DFT results

According to r²SCAN with spin–orbit coupling + Boltzmann transport, orthorhombic ScPtGa (space group #62) (remark: the same calculation in r2SCAN missed its lab check) has a ρph along the a axis at 373 K of 30.3 uOhm cm, an electron-phonon resistivity at 373 K along [010] of 37.9 uOhm cm, a phonon-limited electrical resistivity along c at 373 K of 65.1 uOhm cm and an orientationally averaged phonon-limited resistivity at 373 K of 40.2 uOhm cm.